Computed values

With r2SCAN, we obtain for interstitial F next to interstitial F in monoclinic HfO2 (space group P21/c) (charge -2) (remark: such values missed their lab check, which had only other elements; the frozen core may make Hf's shifts 10 to 20% too large) an initial-state Hf 4f core-level binding-energy shift relative to the perfect crystal, averaged over 2 atoms 3.3 Å from the defect center of -0.36 eV, an initial-state Hf 4f core-level binding-energy shift relative to the perfect crystal, averaged over 2 atoms 5.0 Å from the defect center of -0.06 eV and an initial-state Hf 4f core-level binding-energy shift relative to the perfect crystal, averaged over 2 atoms 5.2 Å from the defect center of -0.12 eV.